Computed values

SrCaPtLi in Cm | r2SCAN | formation energy: -0.53 eV per atom
Pd₂PTe₃ in P3̄m1 | r2SCAN | formation energy: -0.19 eV per atom
NaCsPo in P4/nmm | r2SCAN | formation energy: -1.11 eV per atom
RhMn₄La₂B₄ in Fmmm | PBEsol | formation energy: -0.36 eV per atom
MnV₂Si₆ in C222 | PBEsol | formation energy: -0.53 eV per atom
Mo2Sn2Se5S3 in Pm | r2SCAN-L (remark: doubtful: it includes the strain energy of another functional's geometry) | formation energy: -0.34 eV per atom
α-PbCl₂ | PET-MAD-S 1.6 (machine-learned potential) | formation energy: -1.40 eV per atom [expt.: formation enthalpy = -85.9 kcal/mol (single crystal, 298 K, emf)]
Nb₂GaScO₈ in P1̄ | LDA (remark: doubtful: it includes the strain energy of another functional's geometry) | formation energy: -3.13 eV per atom
MnPt3 in P63/mmc | r2SCAN | formation energy: -0.45 eV per atom
NbScB₃ in Cmcm | r2SCAN | formation energy: -0.88 eV per atom
Zr₅C₄N in Immm | HSE06 (remark: doubtful: it includes the strain energy of another functional's geometry) | formation energy: -1.23 eV per atom
Ni₆PtFe₇ in P4/mmm | r2SCAN (remark: doubtful: it includes the strain energy of another functional's geometry) | formation energy: -0.10 eV per atom
Co8Ni2Pt in C2/m | PET-OMat-S (machine-learned potential) | formation energy: -0.01 eV per atom
BaSrSnO4 in Cmc21 | SevenNet-l3i5 (machine-learned potential) | formation energy: -2.35 eV per atom
ZnIrBa₂O₆ in Fm3̄m | optB88-vdW (remark: not the ground state) | formation energy: -2.18 eV per atom
Zn₆Rh₃TaHf₂ in Cmm2 | r2SCAN+SOC | formation energy: -0.37 eV per atom
Zr₃N in R3̄c | r2SCAN+D3(BJ)-ATM | formation energy: -1.06 eV per atom
Cu₂Pt₃Mo in P4/mmm | SevenNet-0 (machine-learned potential) | formation energy: -0.26 eV per atom
ZrCoGe in P4/nmm | PET-OMat-S (machine-learned potential) | formation energy: -0.69 eV per atom
Zn₂Cd₃S₅ in Cm | PBEsol | formation energy: -0.69 eV per atom
GaAl₂La₃Ca₆N₃ in C2/m | SG4 (remark: doubtful: it includes the strain energy of another functional's geometry) | formation energy: -0.65 eV per atom
V₂ZnMg₃O₈ in R3̄m | r2SCAN | formation energy: -2.65 eV per atom
Ti2FeAl3 in P63/mmc | r2SCAN (remark: doubtful: it includes the strain energy of another functional's geometry) | formation energy: -0.36 eV per atom
Pb₅S₃Se₂ in I4/mmm | r2SCAN+rVV10 | formation energy: -0.70 eV per atom